the reaction CN* → C* + N* on Ir(100); rev-vdW-DF2 (remark: this method missed its lab check); activation barrier from the adsorbed reactant: 1.54 eV
reaction Rh(EtCp)* → Rh* + (EtCp)* on Rh(100); rev-vdW-DF2 (remark: this method missed its lab check; DFT didn't follow the whole path); activation barrier from the adsorbed reactant: 1.01 eV
dissociation step *(CH3)2NNH2 → *N(CH3)2 + *NH2 on F/Mo(110) with 10.7 F atoms per nm² already on the surface, 1.12 nm² cell; RPBE//rev-vdW-DF2 (remark: the layer rearranges into a higher form than its reference, and a lower one may exist; the layer has a lower arrangement that the search missed); activation barrier from the adsorbed reactant: 0.67 eV
dissociation step *CCHCHCHCC → *CCHCHCHC + *C on the (110) facet of RuAl terminated by both Al and Ru; optB88-vdW//rev-vdW-DF2 (remark: the same calculation in rev-vdW-DF2 missed its lab check); activation barrier from the adsorbed reactant: 1.26 eV